Computed values

Task: estimate the rev-vdW-DF2 result for the reaction Ru(dmpd)2* → Ru(dmpd)* + dmpd* on Ru(0001) precovered with 7.5 NH per nm² (1.59 nm² cell, dmpd: 2,4-dimethylpentadienyl) (remark: this method missed its lab check on clean surfaces' barriers; the layer has a lower arrangement that the search missed; the saddle has no imaginary mode on a rigid slab; the clean surface's value is doubtful; the clean surface was searched harder than the layer; the saddle is mainly another motion than the bond's breaking; it binds differently on the clean surface).
Answer: transition-state energy relative to that on the clean surface, both referenced to the gas phase 2.65 eV